Simulation summary

Q: What does r2SCAN+rVV10 give for silicon-antimony-selenium glass (16 at.% Si, 20 at.% Sb and 64 at.% Se) (remark: a learned potential made the glass)?
A: The mass density (ρ) is 4.29 g/cm3.

Q: What does r2SCAN+rVV10 give for Hf-Ti-Al-O glass (cation ratio Hf:Ti:Al = 67:18:15) (remark: a learned potential made the glass)?
A: The mass density (ρ) is 7.895 g/cm3, the Young's modulus is 152.989 GPa, the mean cation coordination number is 6.145, the mean bond length is 2.052 Å and the energy of formation ΔEf is -3.587 eV atom⁻¹.

Task: estimate the r2SCAN meta-GGA result for tungsten-molybdenum glass (65 at.% W and 35 at.% Mo) (remark: a learned potential made the glass).
Answer: mass density (ρ) 15.557 g/cm3, CN_avg 12.883, mean bond length 2.889 Å and energy of formation ΔEf 0.388 eV atom⁻¹

Task: estimate the r2SCAN+rVV10 result for IGTO glass (In:Ga:Sn = 77:17:6) (remark: a learned potential made the glass).
Answer: mass density (ρ) 6.705 g/cm3, Young's modulus 114.423 GPa, mean cation coordination number 5.575, mean bond length 2.125 Å and energy of formation ΔEf -1.825 eV atom⁻¹

Task: estimate the r2SCAN+rVV10 result for Zn-Ga-Si-O glass (cation ratio Zn:Ga:Si = 63:22:15) (remark: a learned potential made the glass).
Answer: mass density (ρ) 4.84 g/cm3

Task: estimate the r2SCAN+rVV10 result for Ta-Y-O glass (cation ratio Ta:Y = 52:48) (remark: a learned potential made the glass).
Answer: mass density (ρ) 6.966 g/cm3, Young's modulus 106.091 GPa, mean cation coordination number 6.358, mean bond length 2.158 Å and energy of formation ΔEf -3.449 eV atom⁻¹

Q: What does r2SCAN+rVV10 give for germanium-antimony-tellurium glass (47 at.% Ge, 21 at.% Sb and 32 at.% Te) (remark: a learned potential made the glass)?
A: The mass density (ρ) is 5.617 g/cm3, the Young's modulus is 38.111 GPa, the CN_avg is 3.200, the mean bond length is 2.668 Å and the energy of formation ΔEf is 0.096 eV atom⁻¹.

Q: What does r2SCAN+rVV10 give for arsenic-tellurium-selenium glass (37 at.% As, 40 at.% Te and 23 at.% Se) (remark: a learned potential made the glass)?
A: The mass density (ρ) is 5.09 g/cm3.